[rev-vdW-DF2//r2SCAN+rVV10] α-cristobalite SiO2(101) with 4.9 single silanols per nm², reaction O-H* + InMe3 → O-InMe2* + CH4 (first ligand exchange), 1.63 nm² cell (remark: not checked against measurements): binding energy before reaction (negative if bound) = -0.69 eV, overall reaction energy, from separated reactants to separated products = -1.77 eV, energy change from separated reactants to products still adsorbed on the surface = -1.90 eV, desorption energy of the gas-phase product = 0.14 eV
[RPBE//r2SCAN+rVV10] Si(111) covered by 1 ML H (one per top Si atom), etch step (*Si)SiH2Cl + H(g) → *Si• + SiH3Cl(g) (H• breaking the last Si-Si back bond), periodic surface cell, 1.15 nm² in area (remark: not checked against measurements): initial-state adsorption energy E_ads (negative values indicate binding) = 0.04 eV, net reaction energy including product desorption, relative to the separated reactants = -1.36 eV, reaction energy with products still adsorbed, relative to the separated reactants = -1.23 eV, desorption energy of the volatile product = -0.13 eV